With r2SCAN+rVV10, we obtain for KGaTe2 (I4/mcm) an E_f of -0.84 eV/atom.
With r2SCAN, we obtain for ordered Ba0.75Sr0.25Si2 (P-4m2) an E_f of -0.39 eV/atom.
Calculations on GdTiMoO6 (P2_1/c) with r2SCAN+U yield an E_f of -2.99 eV/atom.
Calculations on Hf3Ti2TaN6 (P-6m2) with r2SCAN yield an E_f of -1.77 eV/atom.
Calculations on KCu4Te2S (P4/mmm) with PBEsol yield an E_f of -0.26 eV/atom.
With r2SCAN, we obtain for ScNiP (Pnma) an E_f of -1.28 eV/atom.
With r2SCAN, we obtain for ZrNbC2 (P6_3/mmc) an E_f of -0.78 eV/atom.
Calculations on CaTi2SnO6 (P21/m) with r2SCAN yield an E_f of -2.90 eV/atom.
With rev-vdW-DF2, we obtain for PoCO3 (R3m) an E_f of -1.04 eV/atom.
With HSE06, we obtain for RbGaSi7P2 (P2_1/m) an E_f of -0.18 eV/atom.
Calculations on EuZnIn (Pnma) with r2SCAN yield an E_f of -0.49 eV/atom.
With HSE06+D3, we obtain for ordered W0.25Mo0.75Se2 (P-6m2) an E_f of -0.73 eV/atom.